| formula | symmetry | system | functional | remark | result |
|---|---|---|---|---|---|
| a-SiO2 with F coverage of 4.1 nm⁻² | - | O atom (bonded to P, and to Si of the surface) of intact adsorbed BuPO3H2, adsorbed at a surface density of 0.69 × 10¹⁴ per cm² | r2SCAN+rVV10 | one small patch, and a learned potential made the glass; the surface is metastable, as it has a lower form | d_O-P 1.52 Å; O–Si(surf) bond length 1.74 Å; height above the topmost non-hydrogen atom of the adsorbate-free surface -1.9 Å |
| cassiterite (SnO2) | - | Cu-for-Sn substitution (Cu_Sn), total magnetic moment 3 μB for q = 0 and 2 μB for q = -1 | HSE06 + one-dimensional multiphonon theory | the spin is unsure; from an extrapolated curve; near or past the s-wave limit, so it only shows fast capture; such values missed their lab check badly, and real capture can be far faster | direct multiphonon hole capture cross-section at 300 K, charge state -1 1.4e-12 cm²; direct multiphonon hole capture cross-section at 150 K, charge state -1 3.1e-12 cm²; direct multiphonon hole capture cross-section at 450 K, charge state -1 8.1e-13 cm²; nonradiative hole capture coefficient at 300 K, direct multiphonon emission, for a centre initially in charge state -1 1.4e-05 cm³/s; local Arrhenius activation energy of the cross-section for capturing a hole at charge -1, near 300 K -0.03 eV |
| wurtzite AlN | - | C-for-N substitution complexed with a Ge-for-Al substitution (C_N–Ge_Al), charge -2, atom: Al with 3 N at 1.91 to 1.92 Å and 1 C at 1.92 Å, 1.9 Å from the defect | HSE06 ΔSCF on r2SCAN geometries | such values missed their lab check, which had only other elements | Al 2p core-level shift relative to the perfect crystal -1.39 eV |
| a-SiC:H with 42 at.% H (modeled as Si40C44H60) | - | reaction Si-Si + H2S → Si-SH + H-Si of one molecule with one Si-Si bond, at one 2.39 Å bond picked for a low product, with the attacked Si bonded to 2 C and 2 Si, and the leaving Si to 1 H, 2 C and 1 Si at angles of 98°, 116° and 116° to the bond | r2SCAN on r2SCAN+rVV10 geometries | barely checked against measurements; the glass is a bond-switching model; other bonds change too; probably about 0.2 eV too low, to judge by coupled cluster on molecules | transition-state energy relative to the gas-phase molecule and pristine glass 2.27 eV; transition-state energy above the molecule's lowest state beside the bond 1.62 eV |
| amorphous In-Ga-Zn-O (In:Ga:Zn = 1:3:2) | - | O atom (bonded to 2 Ga and 1 Zn; 2.78 Å from the defect) (the lower in coupling of 2 such) at interstitial H (charge +1; as a hydroxyl; nearest metals Ga at 2.3 Å, Ga at 2.4 Å, Zn at 2.5 Å, Zn at 2.9 Å and Ga at 3.1 Å) | LAK on r2SCAN geometries | such values missed their lab check; a learned potential made the glass; includes a lasting rearrangement of the glass | ¹⁷O C_Q 5.35 MHz |
| InGaZnO4 | P2/m | Li on Zn's site next to Li on Zn's site, Ga and Zn ordered in rows, charge -1, spin 1/2, about Cs symmetry | DD-PBE0 on HSE06 geometries | - | sum of Ga atomic spin populations -0.01 electrons; sum of In atomic spin populations 0.00 electrons; sum of Li atomic spin populations -0.01 electrons; sum of O atomic spin populations 1.02 electrons; sum of Zn atomic spin populations 0.00 electrons |
| Si0.5Ge0.5(100) with each Si–Ge dimer capped by OH at Si and H at Ge, alternating sides along the row | - | etch step (*Ge)(*GeH)(*Si)Si(OH) + HCl(g) → (*GeH)(*Si)SiCl(OH) + *GeH (HCl breaking the Si-Ge back bond), reactant geometry at Si: r(Si–O) = 1.66, r(Si–Si) = 2.36, r(Si–Ge) = 2.39 and 2.47 Å, scissile bond 2.39 Å, A_cell = 1.22 nm² | r2SCAN+rVV10 | its k-points omit Γ, so the gap may be too wide; one random arrangement of the alloy | pre-reaction highest occupied energy level of the slab with respect to vacuum -4.72 eV; vacuum-aligned LUMO level of the starting slab -3.24 eV; slab HOMO energy vs. vacuum after reaction, with any gas-phase product removed -4.89 eV; slab LUMO energy vs. vacuum after reaction, with any gas-phase product removed -3.25 eV |
| pristine (-111) facet of m-HfO2 | - | surface Hf atom (bonded to 6 O, and to N of the adsorbate; 0.9 Å below the adsorbate-free surface's top heavy atom; one of 2 alike) beside the adsorbed product of the step SiH(NMe2)3 → SiH(NMe2)2* + NMe2*, adsorbed at a surface density of 0.76 × 10¹⁴ per cm² | r2SCAN ΔSCF on r2SCAN+rVV10 geometries | its lab check passed, but had no case like this; the product may have lower forms; less sure for a transition metal in a compound | Hf 4f7/2 BE shift from the substrate signal 0.22 eV; Hf 4f7/2 core-level shift excluding final-state screening, relative to the same line of the substrate 0.21 eV; core-hole screening contribution to the Hf 4f7/2 BE shift relative to the substrate signal 0.01 eV |
| SiH3Cl* → SiH2Cl* + H* on the Si-terminated tetragonal MoSi2(112) surface with 4.0 PF3/nm² preadsorbed | - | surface cell area 1.24 nm² | rev-vdW-DF2 | this method missed its lab check on clean surfaces' barriers; an adsorbed state may be short-lived; the layer has a lower arrangement that the search missed; the search may have missed a lower arrangement of the layer | transition-state energy relative to the adsorbed reactant 0.50 eV |
| Pt monomer at an A step (square microfacet) on Zn(0001) | - | - | transition-state theory on r2SCAN+rVV10 | this method missed its lab check on barriers; the adatom is metastable, as it's lower once it enters or rearranges the surface; probably depends on the cell's size; the prefactor is assumed, and may be tenfold off; only a scale, as the barrier is under 3 kT | Γ_edge per path for hops along the step foot at 400 °C 1.3e+12 s⁻¹ |
| the reaction MoH2(EtCp)2* → MoH2(EtCp)* + (EtCp)* on Mo(110) precovered with 9.1 CO per nm² | - | 1.75 nm² cell | RPBE//rev-vdW-DF2 | an adsorbate's ring lies on the surface, and has nearly left its metal; an adsorbed state may be short-lived; the barrier may be far too high, as the path may not begin at the reactant's lowest pose; the barrier may be far too high, as the top wasn't joined to the reactant; no saddle, as the path falls straight to the products; the reactant is unbound in this method, so this means little | forward barrier on the proposed reaction coordinate, measured from the adsorbed reactant 0.92 eV |
| a-In-Zn-O (cation ratio In:Zn = 5:1) | - | Zn atom (bonded to 4 O at 1.91 to 2.09 Å), no defects, quench #3 | LAK on r2SCAN geometries | such values missed their lab check; a learned potential made the glass | ⁶⁷Zn C_Q -25.7 MHz |
| bixbyite-structure Y2O3(111) after fluorination, 9.3 F·nm⁻² | - | etch step *YF3 + *O + HF(g) + HF(g) → *YF3-F + *O-H + HF(g) (HF splitting its H-F bond over YF3 and O, with a second HF as the proton's relay), 1.94 nm² surface cell | r2SCAN+rVV10 | not checked against measurements; the surface has many forms, and lower ones may exist | reaction barrier measured from the adsorbed initial state 0.88 eV; ETS (relative to separated reactants) -0.63 eV; transition-state energy relative to the adsorbed products 0.60 eV |
| Si2Cl6 adsorbate on the Co/Si-terminated CoSi(100) surface carrying 1.9 C2H5C5H4 per nm² | - | surface cell area 1.56 nm² | r2SCAN+rVV10//rev-vdW-DF2 | the same calculation in rev-vdW-DF2 missed its lab check on clean surfaces; the slab's lower magnetic state isn't used | chemisorption or physisorption energy (negative if bound) -1.48 eV |
| gaseous YCl2(SMe) | - | name: dichloro(methanethiolato)yttrium | binary-encounter-Bethe (BEB) theory on G0W0 levels//ωB97X-D3(BJ) | not checked against measurements | maximum total ionisation cross section by electron impact 18.6 Å²; electron energy E_max at peak ionization cross section 66 eV |
| gaseous Fe(PF3) | - | name: (trifluorophosphine)iron | G0W0@ωB97X-D3(BJ)//ωB97X-D3(BJ) | not checked against measurements; a ground state's spin is unsure | IE of occupied level 1, numbered from the top with degenerate levels merged 6.5 eV; IE of occupied level 2, numbered from the top with degenerate levels merged 7.6 eV; IE of occupied level 3, numbered from the top with degenerate levels merged 10.0 eV; IE of occupied level 4, numbered from the top with degenerate levels merged 10.1 eV; IE of occupied level 5, numbered from the top with degenerate levels merged 11.2 eV; IE of occupied level 6, numbered from the top with degenerate levels merged 13.4 eV |
| initially bare Al(110), then modified (added Cl: 4.4 per nm²) | - | recoil ejection of Cl from the surface, kick along the outward normal to the Cl atom, which has 1 Cl-Al bond to the surface and is outermost, 0.90 nm² cell at 0 K, one trajectory after a recoil of 4.973 eV | r2SCAN molecular dynamics | - | potential energy gain after 10.17 fs 0.78 eV; potential energy gain after 22.26 fs 1.74 eV; potential energy gain after 36.47 fs 2.49 eV; potential energy gain after 50.37 fs 3.03 eV; potential energy gain after 70.02 fs 3.59 eV; potential energy gain after 92.87 fs 4.01 eV |
| initially bare ZrN(100), after adsorbing 14.3 Cl per nm² | - | reaction HCl(g) → Cl(surface) + 1/2 H2(g), 0.84 nm² cell | r2SCAN+rVV10 | not checked against measurements; a rebuilt layer, which a real surface needn't reach; its electronic state is in doubt; the slab may be too thin; this coverage is unstable against its neighbours, or a lower structure was missed | cumulative average reaction energy up to this coverage, starting from zero -1.51 eV |
| bare MgO(100) | - | one impact of a neutral 25 eV Ar atom, incident along the normal, aimed at a point 0.1 Å from the highest Mg atom, on a line that passes 0.10 Å from Mg at the top and 0.09 Å from O 2.1 Å below the top, slab at 0 K, depths below the host's highest atom, negative above it | r2SCAN molecular dynamics | one trajectory, not a mean | depth of the impinging particle after 1.2 fs of simulation time -4.02 Å; depth of the impinging particle after 7.1 fs of simulation time -3.37 Å; depth of the impinging particle after 13 fs of simulation time -2.72 Å; depth of the impinging particle after 18.9 fs of simulation time -2.07 Å; depth of the impinging particle after 25.3 fs of simulation time -1.43 Å; depth of the impinging particle after 26.8 fs of simulation time -1.32 Å |
| the aqueous cleavage of the Si-Cl bond of Si(SiH3)3-Cl (a cluster model of silicon after a halogen's etch) by HF | - | 1 further explicit water, etchant at 1 mol/L, associative path | PBE0-D3(BJ)/SMD//B3LYP-D4 | this method missed its lab check; no saddle was found, so a constrained structure stands in for it; in ωB97M-V/SMD it lies below a neighboring minimum, so is no barrier from that side | relative free energy of TS2 at 25 °C (Si-Cl cleavage, separated reactants taken as zero) 49.5 kJ/mol |
| amorphous In-Ga-Zn-O (In:Ga:Zn = 2:3:1) | - | O atom (neighbours Ga at 1.81 Å (which has 4 O), Ga at 1.87 Å (4 O), Zn at 1.92 Å (4 O); 2.65 Å from the defect) at an O vacancy (charge 0; the missing O was bonded to 1 In, 2 Ga and 1 Zn; nearest metals In at 1.6 Å, Ga at 1.7 Å, Ga at 2.3 Å, Zn at 2.8 Å and Ga at 3.4 Å) | r2SCAN | such values missed their lab check; a learned potential made the glass | ¹⁷O C_Q 5.26 MHz; asymmetry ηQ of the quadrupole coupling tensor 0.75 |
| (2×2)-O/Ru(0001) (0.25 ML, hcp hollow) | - | C atom (bonded to 2 H, C and Zn; C-C 1.53 Å, C-Zn 1.97 Å) of intact adsorbed ZnEt2, adsorbed at a surface density of 0.57 × 10¹⁴ per cm² | PBEsol ΔSCF on r2SCAN+rVV10 geometries | its lab check passed, but had no case like this; at best metastable, as a reacted form is lower | BE(C 1s) relative to the Fermi edge with single-line experimental calibration 283.17 eV |
| gaseous NbF5(PH3) | - | name: pentafluoro(phosphine)niobium | G0W0@ωB97X-D3(BJ)//ωB97X-D3(BJ) | not checked against measurements | IE of occupied level 13, numbered from the top with degenerate levels merged 36.4 eV |
| (0001) face of beta-Si3N4 carrying 6.0 NH2 sites and 6.0 NH sites per nm² | - | band of the Si-N stretch of NH2 bonded to Si (3 modes per cell) at the reacting site before the step N-H* + RuCp2 → N-Ru(C5H5)* + CpH, cell area 1.5 nm² | rev-vdW-DF2 | - | average length of the stretching bonds 1.741 Å |